Simulation summary

When Pb2PdBr6 (P21/c, No. 14) is calculated with r2SCAN+rVV10, the elastic stiffness constant C44 is 18.0 GPa, the elastic stiffness constant C55 is 13.5 GPa, the elastic stiffness constant C66 is 15.7 GPa, the elastic stiffness constant C15 is -3.3 GPa, the elastic stiffness constant C25 is 2.0 GPa and the elastic stiffness constant C35 is 0.5 GPa.